DFT results

cobalt silver germanide (Co18Ag20Ge3) in P-3
functional: r2SCAN meta-GGA
cell volume per atom: 14.4 Å³ per atom

Sn2Ge9Si4 in C2221
functional: the study of doping limits (r²SCAN+rVV10, against HSE06's band edges)
p-type Fermi level limit above Ev: -0.52 eV

Ag2 Cd1 Ge1 O4 in I-42m
functional: r2SCAN meta-GGA
crystal density: 6.44 g/cm^3
energy above the convex hull of competing phases: 64 meV atom⁻¹
E_coh per atom: 3.78 eV/atom

titanium tungsten nitride (Ti25W5N29) in P4/m
functional: r2SCAN meta-GGA
magnetic moment: 0.00 Bohr magnetons per atom

(10-2)-oriented ordered Sb2Se1.5S1.5 surface in P21/m
functional: r²SCAN+rVV10
specific surface energy: 0.29 J/m²

palladium gold nitride (Pd3AuN) in Pm-3m
functional: r2SCAN meta-GGA
magnetic moment: 0.00 Bohr magnetons per atom

Sc2NiGe6 in C2/m
functional: BEEF-vdW
crystal density: 5.97 g/cm^3
energy above the convex hull of competing phases: 24 meV atom⁻¹
DOS at the Fermi level: 0.27 per eV per atom

Be5 Sb2 Te4 in C2221
functional: HSE06 hybrid DFT
theoretical energy gap: 1.92 eV

Ba4 Cs2 Cu1 Ge4 Si25 Zn4 in I-4
functional: r2SCAN meta-GGA
crystal density: 4.08 g/cm^3
E_coh per atom: 3.99 eV/atom
DOS at the Fermi level: 0.268 per eV per atom

copper vanadium iodide (Cu2VI5) in Cm
functional: r2SCAN meta-GGA
cell volume per atom: 31.4 Å³ per atom

FeRhSn intermetallic in F-43m
functional: r2SCAN meta-GGA
bulk modulus B: 138 GPa

(NH4)2C4O4 in C2/m
functional: r²SCAN+rVV10
bulk modulus B: 30 GPa

LiTiO2 in I41/amd
functional: r2SCAN meta-GGA
cell volume per atom: 8.6 Å³ per atom

Cl1 Mg1 Sb1 Sr1 in P4/nmm
functional: r²SCAN+rVV10
heat of formation: -1.64 eV/atom

LuScCu4 in F-43m
functional: r2SCAN meta-GGA
magnetic moment: 0.00 Bohr magnetons per atom

BaSm2WON4 in I4/mcm
functional: derived from HSE06, and from the study of doping limits (r²SCAN, against HSE06's band edges)
Fermi energy range ΔEF between the two doping limits: 0.99 eV

Ce2Y2FeCo3Si4 in Cmm2
functional: r2SCAN meta-GGA
remark: the magnetic order is undecided
largest local moment: 1.41 μB
μ_0M_s: 0.00 T
Fermi-level spin polarization magnitude: 0.00 %

iridium oxide (IrO2) in I4/m
functional: r2SCAN meta-GGA
heat of formation: -0.80 eV/atom
lab value: IrO2 (P42/mnm): formation enthalpy -241.5 kJ/mol, or -0.8343 eV/atom (298 K)

V7Ir intermetallic in I4/mmm
functional: r2SCAN meta-GGA
bulk modulus B: 226 GPa

Mn4NiBi3 in P2/m
functional: r2SCAN meta-GGA
magnetic moment: 1.96 Bohr magnetons per atom

Nd7Ni6In2Sn intermetallic in Amm2
functional: r2SCAN meta-GGA
heat of formation: -0.45 eV/atom

(SF6)(F2) in Cmcm
functional: r²SCAN+rVV10
magnetic moment: 0.00 Bohr magnetons per atom

yttrium cobalt silicide (Y2Co9Si) in Immm
functional: r2SCAN meta-GGA
heat of formation: -0.18 eV/atom

Ca3 Se1 Te2 in P63/mmc
functional: r²SCAN+rVV10
magnetic moment: 0.00 Bohr magnetons per atom

strontium tungsten oxide (Sr2WO5) in Pnma
functional: HSE06 hybrid DFT
cell volume per atom: 13.7 Å³ per atom

palladium mercury germanide (Pd5Hg2Ge) in P4/mmm
functional: DFT (PBEsol)
heat of formation: -0.31 eV/atom

FeRh intermetallic in P4/nmm
functional: r2SCAN meta-GGA
magnetic moment: 2.16 Bohr magnetons per atom
lab value: FeRh (CsCl-type, Pm-3m): saturation moment per atom 1.85 μB (polycrystal, 52.0 at.% Rh; high-temperature ferromagnetic phase, extrapolated to 0 K, magnetization)

titanium tungsten carbide (Ti3WC4) in Cmmm
functional: r2SCAN meta-GGA
crystal density: 7.69 g/cm^3
energy above the convex hull of competing phases: 23 meV atom⁻¹
E_coh per atom: 7.34 eV/atom
DOS at the Fermi level: 0.33 per eV per atom

AgHBrF in Cmc21, (010) surface
functional: r²SCAN+rVV10
specific surface energy: 0.13 J/m²

nickel oxide (NiO2) in Pnnm
functional: r²SCAN+rVV10
crystal density: 5.94 g/cm^3
E_coh per atom: 4.39 eV/atom

Cl1 F1 H1 O3 Y3 in P-3m1
functional: r²SCAN+rVV10
magnetic moment: 0.00 Bohr magnetons per atom

CoPt4 intermetallic in I4/mmm
functional: r2SCAN meta-GGA
crystal density: 19.18 g/cm^3
energy above the convex hull of competing phases: 31 meV atom⁻¹
E_coh per atom: 5.57 eV/atom
DOS at the Fermi level: 1.04 per eV per atom